First-principles data

formula & symmetry & functional & calculated VBM–CBM gap [eV] \\
\hline
Ba3Te2O9 & P63/mmc, hexagonal & HSE06 & 4.49 \\